InGa3Te2Se2 (space group P3m1), -0.8% (0001) biaxial strain | vdW-DF-cx | strain energy E_s 1.180 meV/atom | avg. in-plane stress (+ = tension) -0.798 GPa
ordered AlP0.25As0.75 (space group Amm2), -2.4% (001) biaxial strain | DFT (PBEsol) | strain energy E_s 9.494 meV/atom | avg. in-plane stress (+ = tension) -2.899 GPa
B1 InN, -2.25% (001) biaxial strain | MS2 | strain energy E_s 17.18 meV/atom | avg. in-plane stress (+ = tension) -9.453 GPa
ordered Mg0.75Cd0.25O (space group Pm-3m), -2% (001) biaxial strain | DFT (PBEsol) | strain energy E_s 8.416 meV/atom | avg. in-plane stress (+ = tension) -6.407 GPa
ordered Cd0.5Hg0.5Te (space group P3m1), uniaxial strain ε = -2% along [11-20] | PBEsol+D3 | strain energy E_s 1.649 meV/atom | uniaxial stress (tension positive) -0.822 GPa
delafossite YCuO2 (space group R-3m), uniaxial strain ε = -0.5% along [0001] | DFT (PBE) | strain energy E_s 0.244 meV/atom | uniaxial stress (tension positive) -0.998 GPa
Hg2ZnTe3 (space group C2), -1% (100) biaxial strain | PET-OMat-S (machine-learned potential) | strain energy E_s 0.523 meV/atom | avg. in-plane stress (+ = tension) -0.279 GPa
ordered Zr0.5Ti0.5Se2 (space group P2/m), -2.4% (100) biaxial strain | PBE+D3(BJ) | strain energy E_s 11.16 meV/atom | avg. in-plane stress (+ = tension) -3.324 GPa
AlB3N4 (space group Pm), +5.4% [100]/[010] shear strain | GFN1-xTB (tight binding) | strain energy E_s 12.81 meV/atom | τ_shear 9.390 GPa
alpha-Nb2C (space group Pnma), +0.75% (001) biaxial strain | PET-OMAD-S (machine-learned potential) | strain energy E_s 1.776 meV/atom | avg. in-plane stress (+ = tension) 2.749 GPa
AlPS4 (space group I222), +1.6% biaxial strain in the (001) plane | r2SCAN+D3(BJ) | strain energy E_s 2.299 meV/atom | avg. in-plane stress (+ = tension) 0.983 GPa
K3B2Nb3O12 (space group P31m), +0.8% (0001) biaxial strain | DFT (PBEsol) | strain energy E_s 1.614 meV/atom | avg. in-plane stress (+ = tension) 2.698 GPa
Ti3Mo3Co7 (space group R3m), -0.75% (11-20) biaxial strain | EAM (force field) | strain energy E_s 1.362 meV/atom | avg. in-plane stress (+ = tension) -2.163 GPa
ordered Mg0.75Zn0.25O (space group Pm-3m), uniaxial strain ε = -1.2% along [111] | DFT (PBEsol) | strain energy E_s 1.384 meV/atom | uniaxial stress (tension positive) -3.670 GPa
MgCdS2 (space group R3m), +3% biaxial strain in the (10-10) plane | MACE-MPA-0 (machine-learned potential) | strain energy E_s 10.14 meV/atom | avg. in-plane stress (+ = tension) 2.205 GPa
HfTi3O8 (space group C2/m), +4.5% biaxial strain in the (100) plane, other dimensions held | GFN1-xTB (tight binding) | strain energy E_s 36.65 meV/atom | avg. in-plane stress (+ = tension) 12.12 GPa
tetragonal SiS2, +1.6% (001) biaxial strain | DFT (PBE) | strain energy E_s 0.777 meV/atom | avg. in-plane stress (+ = tension) 0.396 GPa
Sc2ZnSiO6 (space group P21/c), +2.25% [100]/[010] shear strain | DFT (PBEsol) | strain energy E_s 1.266 meV/atom | τ_shear 1.891 GPa
CaZrO3 (space group Cm), -1.6% biaxial strain in the (010) plane | rigid-ion Morse (force field) (remark: doubtful: it relaxed to a cell whose proportions differ from the given one's by over 8%) | strain energy E_s 4.722 meV/atom | avg. in-plane stress (+ = tension) -3.554 GPa
WMoS2Se2, 2D slab, in-plane ε_xx = ε_yy = +3.2% | GFN1-xTB (tight binding) | strain energy E_s 21.52 meV/atom | mean normal membrane stress (tension positive) 3.272 N/m
ordered Ge1.5Si1.5N4 (space group P-6), +0.5% (0001) biaxial strain | PET-OMat-S+D3(BJ) (machine-learned potential) | strain energy E_s 0.767 meV/atom | avg. in-plane stress (+ = tension) 2.197 GPa
NbCoCu (space group Imma), -1.6% (001) biaxial strain | PET-OMat-S (machine-learned potential) | strain energy E_s 5.913 meV/atom | avg. in-plane stress (+ = tension) -4.529 GPa
SrSnO3 (space group Imma), uniaxial strain ε = +2.4% along [100] | PET-OMat-S (machine-learned potential) | strain energy E_s 4.952 meV/atom | uniaxial stress (tension positive) 4.763 GPa
orthorhombic tridymite (SiO2) (space group C2221), +2.4% uniaxial strain along [100], other dimensions held | DFT (LDA) | strain energy E_s 1.530 meV/atom | uniaxial stress (tension positive) 1.522 GPa